PBEsol gives LaYO3(11-20) (No. 156) (thickness t = 7.6 Å) a computed band gap of 2.88 eV. PBEsol gives Fe4Pt4Ni3Pd (No. 1) a computed band gap of 0.00 eV. PBE predicts that Al3Ni2 (No. 166) has a computed band gap of 0.00 eV. PBEsol predicts that ZnSiAsBi(11-20) (No. 160) (thickness t = 4.2 Å) has a computed band gap of 0.72 eV. HSE06 predicts that Ca4OF6 (P42/nmc) has a computed band gap of 6.52 eV. HSE06 gives OsS2(1 0 0) (No. 58) (thickness t = 18.0 Å) a computed band gap of 0.00 eV. Experiment gives bulk OsS2 (pyrite, Pa-3) an optical gap of 2.0 eV (polycrystal). B3LYP predicts that sinoite (Si2N2O) has a computed band gap of 6.90 eV. PBEsol gives AgMg2GaSe2S2 (No. 31) a computed band gap of 1.79 eV.